| Formula | System | Functional | Remark | Isotropic hyperfine coupling constant A_iso of the 14N nucleus with the most spin density, charge state +1 [MHz] |
|---|---|---|---|---|
| interstitial O near the HfO2/GaN(0001) interface | 1.0 Å into the amorphous HfO2 from interface 1, the Ga face, (0001), of GaN against HfO2, bonded to 2 Ga + 1 N at charge +2, bonded to 1 Ga + 2 Hf at charge -2 | hybrid DFT (HSE06) | one site in one model; its depth differs with its charge; this method missed its lab check | 34.7 |